{"formula": "cubic boron monoarsenide", "case": "hydrogen at an interstitial site (Hᵢ), charge state q = 0, spin S = 1/2, defect density 1×10²⁰ cm⁻³", "xc": "HSE06 (partly with r2SCAN force constants) + T-matrix and Boltzmann transport", "remark": "the same calculation in r2SCAN missed its lab check; leaves out scattering by the defect's spin or reorientation; from a small supercell, whose images affect the defect strongly; rough, as an atom is too loosely held to be harmonic", "lattice contribution to the thermal conductivity at 200 K [W/(m·K)]": 264, "lattice contribution to the thermal conductivity at 400 K [W/(m·K)]": 170, "lattice contribution to the thermal conductivity at 600 K [W/(m·K)]": 135}
{"formula": "clean α-Al₂O₃(0001)", "case": "C atom (in C4H10Ga; bonded to 3 H and C; C-C 1.53 Å) of reacted GaEt3 (split into C4H10Ga (on Al and O) and C2H5 (on Al)), areal coverage of 0.73 per square nanometer", "xc": "r2SCAN ΔSCF on r2SCAN+rVV10 geometries", "remark": "its lab check passed, but had no case like this; other products may be lower", "C 1s core-level binding energy (CLBE, from the surface's pre-adsorption vacuum level, aligned to one measured peak) [eV]": 290.97}
{"formula": "fragmentation of surface-bound SiI₃CH₃ into surface-bound CH₃ and SiI₃ on the Si-terminated (021) plane of C49-type TiSi₂ (a shortest, b longest)", "xc": "r2SCAN+rVV10//rev-vdW-DF2", "remark": "not checked against measurements; the surface itself rearranges; an adsorbate has partly split", "ΔE_r (each adsorbed species calculated separately) [eV]": -1.07}
{"formula": "α-cristobalite SiO₂(101) surface with 4.9 single silanol groups per nm²", "case": "Al atom (in C4H10Al; bonded to 2 C, and to 2 O of the surface) of the adsorbed product of the step O-H* + AlEt3 → O-AlEt2* + C2H6, areal coverage of 0.61 per square nanometer", "xc": "r2SCAN ΔSCF on r2SCAN+rVV10 geometries", "remark": "not checked against measurements; the product may have lower forms", "binding-energy shift of the Al 2p3/2 photoelectron peak relative to the Al site with 3 Al–C bonds in the gas-phase AlEt3 precursor [eV]": -0.25, "initial-state part of the Al 2p3/2 shift (relative to Al bonded to 3 C in gaseous AlEt3) [eV]": 0.31, "final-state (screening) part of the Al 2p3/2 shift (relative to Al bonded to 3 C in gaseous AlEt3) [eV]": -0.56}
{"formula": "gas-phase reaction Al(CH2CHCH2)(N(CH3)2)2 → Al(CH2CHCH2)(N(CH3)2) + N(CH3)2", "xc": "RPBE//PBE0-D3(BJ)", "remark": "not checked against measurements", "molar enthalpy of reaction at 298 K [kJ/mol]": 306.7}
{"formula": "the gas-phase ligand exchange Pt(acac)2 + AlH3 → PtH(acac) + AlH2(acac)", "case": "acac: acetylacetonate", "xc": "ωB97M-V//ωB97X-D3(BJ)", "ratio of the Eckart tunneling-corrected to the uncorrected rate constant for the highest TS at 100 °C": 1, "ratio of the Eckart tunneling-corrected to the uncorrected rate constant for the highest TS at 200 °C": 1, "ratio of the Eckart tunneling-corrected to the uncorrected rate constant for the highest TS at 300 °C": 1, "ratio of the Eckart tunneling-corrected to the uncorrected rate constant for the highest TS at 400 °C": 1}
{"formula": "surface reaction Ta(NH₃)Br₄(a) → Ta(NH₃)Br₃(a) + Br(a) on the N termination of ε-TaN(10-11)", "xc": "harmonic transition-state theory on optB88-vdW//rev-vdW-DF2", "remark": "the same calculation in rev-vdW-DF2 missed its lab check on barriers", "log10 k_fwd (s⁻¹) at 200 °C": 12.2, "log10 k_fwd (s⁻¹) at 300 °C": 12.2, "log10 k_fwd (s⁻¹) at 400 °C": 12.2, "log10(k_rev/s⁻¹) at 300 °C, per site at unit coverages": 0.7}
{"formula": "cubic platinum (Pt)", "sg": "Fm-3m, no. 225", "case": "Sc substituting for Pt at the unstable stacking fault for 1/6[11-2] slip on (111)", "xc": "r²SCAN", "scandium Bader net charge at the nearest site to the fault plane [e]": 1.71, "nearest-neighbour distance of Sc at the site closest to the fault plane [angstrom]": 2.76, "Bader charge of Sc far from the fault [e]": 1.70, "Sc nearest-neighbour distance far from the fault plane [angstrom]": 2.77, "defect relaxation volume away from the fault, in the bulk-like region [Å³]": 2.0}
{"formula": "clean Si(001)-(2×1) with a single subsurface Ga dopant atom just under the site", "case": "reaction SiH4(g) → SiH3* + H* (dissociative adsorption) at the two atoms of one dimer (bare Si and bare Si), cell cross-section 2.36 nm² parallel to the surface", "xc": "transition-state theory on r2SCAN+rVV10", "remark": "this method missed its lab check on barriers", "log10[k(800 °C)/s⁻¹], starting from the adsorbed state": 10.6, "log10[k(1000 °C)/s⁻¹], starting from the adsorbed state": 10.8}
{"formula": "Ta at the Σ13 symmetric tilt grain boundary of hcp Ru with boundary plane (31-40) and tilt axis [0001]", "case": "solute replacing Ru at 2.2 Å from the GB plane, coverage of 1 atom per 0.83 nm²", "xc": "r²SCAN", "remark": "this method missed its lab check", "solute segregation energy, referenced to a substitutional site in bulk Ru (negative values favour segregation) [eV]": -0.44}
{"formula": "AlHCl adsorbed on Al/Co-terminated CoAl(110)", "xc": "rev-vdW-DF2", "remark": "this method missed its lab check", "formation energy referenced to solid aluminum and HCl gas [eV]": -3.18}
{"formula": "gas-phase dissociative electron attachment e⁻ + Ir(MeCp)(C2H4) → Ir(MeCp)⁻ + C2H4", "xc": "PBE0-D3(BJ)//ωB97X-D3(BJ)", "remark": "not checked against measurements", "thermochemical threshold at 0 K [eV]": 2.04}
{"formula": "CH₄ on Ge(100)(2×1) with a single OH and a single H on each dimer, the OH groups aligned on one side of the row", "case": "non-dissociative adsorption, θ = 0.78 nm⁻²", "xc": "ωB97M-V//r2SCAN+rVV10", "remark": "not checked against measurements", "adsorption energy E_ads (negative = exothermic) [eV]": -0.15}
{"formula": "amorphous In-Ga oxide (In:Ga = 3:1)", "case": "O atom (bonded to 4 In; 3.39 Å from the defect) at interstitial H (charge -1; as a hydroxyl; nearest metals In at 2.6 Å, In at 2.6 Å, In at 2.6 Å, In at 2.8 Å and In at 3.1 Å)", "xc": "HSE06 on r2SCAN geometries", "remark": "such values missed their lab check; a learned potential made the glass; it may ionize in a larger cell; metals trap two of the electrons, and in HSE06 such forms are almost never as stable as charge +1; includes a lasting rearrangement of the glass", "¹⁷O quadrupolar coupling constant C_Q [MHz]": -3.72}
{"formula": "NH₂/NH-terminated amorphous Si₃N₄ (4.3 NH₂/nm², 4.3 NH/nm²)", "case": "reaction [C2F3O2]* + HfCl4 → Cl* + [C2F3O2]HfCl3 at a full inhibitor layer of CF3COOH (bound by CF3COOH + NH2* → C2O2F3* + NH3; 3.4 per nm²), cell footprint 1.16 nm²", "xc": "rev-vdW-DF2//r2SCAN+rVV10", "remark": "not checked against measurements; its edge-sharing tetrahedra may be unusually reactive; one patch of a glass that a learned potential made; the slab has a lower form", "E_TS relative to the separated reactants [eV]": 1.15, "activation barrier relative to the adsorbed state [eV]": 1.83, "ΔE_r for forming the adsorbed products from the non-interacting reactants [eV]": 0.20, "overall energy change of reaction from isolated reactants to isolated products [eV]": 0.36}
{"formula": "pristine rhodium (111) substrate", "case": "N atom (in C2H6N; bonded to 2 C, and to 2 Rh of the surface) of reacted Sn(NMe2)4 (split into C6H18N3Sn (on Rh) and C2H6N (on Rh)), areal coverage of 1.01 per square nanometer", "xc": "r2SCAN on r2SCAN+rVV10 geometries", "remark": "other products may be lower", "initial-state Bader charge of N (no core hole) [e]": -1.00, "Bader charge of N with the core hole (hole charge included) [e]": -1.10, "adsorbate Bader electron gain in the core-hole state (overstates charge transfer)": 0.78}